At the rev-vdW-DF2 on r2SCAN+rVV10 geometries level, the reaction Si-O + H2O → Si-OH + H-O of one molecule with one Si-O bond in amorphous SiO2 of ordinary density, built by bond switching (lowest found in a search over such bonds) (remark: barely checked against measurements; the glass is a bond-switching model; probably about 0.2 eV too low, to judge by coupled cluster on molecules; the attacked bond doesn't fully break) shows a ΔE‡ (relative to the separated gas molecule and glass) of 0.33 eV.